Simulation summary

At the PBE0-D3(BJ)//ωB97X-D3(BJ) level, the capture of a free electron by vapor-phase Si(CF3)F with dissociation to SiF⁻ + CF3 (remark: not checked against measurements) shows a thermochemical threshold energy at 0 K of 1.87 eV.